Calculated properties

Rb4Na2AsP (P-6m2) by PBEsol -> calculated band-gap energy 0.2 eV